Sb<sub>2</sub>Sc<sub>2</sub>SeTe<sub>5</sub> [Cm] / PBE+D3(BJ) / mean distance from the Sc site to its 5 nearest neighbours 2.975 Å